Formula & Symmetry & Theory & Formation energy from the elements [eV/atom] \\
\hline
Ba₂V₃O₉ (barium vanadium oxide) & P2₁, monoclinic & r²SCAN+U & -2.85 \\